Computed values

Task: estimate the LDA result for copper gallium iodide (CuGaI₄) [I4̄] (+2.25% biaxial strain in the (001) plane) (remark: doubtful).
Answer: effective mass of electrons 0.40 m0

Task: estimate the PBE+D3(BJ) result for ordered W₀.₂₅Mo₀.₇₅S₂ [Pmm2] (-3% biaxial strain in the (010) plane).
Answer: E_strain 30.46 meV per atom and mean in-plane normal stress in the tension-positive convention -9.666 GPa

Q: What does PBE give for Hg₃K₂Ge₂Se₈ [C2]?
A: The ΔEf is -0.51 eV atom⁻¹.

Task: estimate the PBEsol result for a 2D slab of ordered W₀.₅Mo₀.₅Se₂ (+3% biaxial strain in its plane).
Answer: lowest zone-centre optic mode frequency (negative when imaginary) 95.95 cm⁻¹

Task: estimate the PET-OMAD-S+D3(BJ) (machine-learned potential) result for Sc3InS3Se3 [R3m] (remark: without LO-TO splitting).
Answer: highest optical phonon frequency at Γ 347 cm⁻¹

Task: estimate the PBE result for SnHfO4 [Cmmm].
Answer: volume 12.7 Å³ per atom

Q: What does PBE give for intermetallic AlY₆Li [P6̄m2]?
A: The lowest zone-centre optic mode frequency (negative when imaginary) is -53.72 cm⁻¹.

Task: estimate the MACE-MPA-0 (machine-learned potential) result for vanadium molybdenum nitride (VMo₃N₄) [P3̄m1].
Answer: volume 9.7 Å³ per atom

Task: estimate the HSE06@PBE result for B₃NP₂ [P3m1].
Answer: calculated direct gap Eg,dir 1.437 eV

Q: What does MEAM (force field) give for intermetallic NiTi [R3̄m]?
A: The E − E(CsCl-type) is 401.8 meV per atom.

Task: estimate the PBE result for intermetallic Ca₆Ni₂Sn₇ [C2/m].
Answer: magnetic moment 0.00 μB/atom

Task: estimate the r²SCAN result for SnHfS₂Se₂ [Cm] (+0.8% biaxial strain in the (001) plane).
Answer: calculated band gap 0.23 eV

Task: estimate the HSE06@PBE result for InGa2B3N6 [P3m1] (at 4.5 GPa).
Answer: calculated direct gap Eg,dir 1.677 eV

Task: estimate the r²SCAN result for PdPtSn8 [C222] (+1.5% uniaxial strain along [100]).
Answer: near-Fermi-level density of states (DOS, window half-width ≈ 0.2 eV) 0.351 states/eV per atom, E_strain 1.141 meV per atom and stress along the uniaxial loading direction (positive for tension) 1.168 GPa

Q: What does r2SCAN+rVV10 give for Ga2B2N3P [P-6m2]?
A: The calculated band gap is 0.00 eV.

Q: What does SevenNet-l3i5 (machine-learned potential) give for tungsten molybdenum oxide (W₂MoO₉) [P3̄m1] (+3% uniaxial strain along [0001])?
A: The volume is 14.5 Å³ per atom.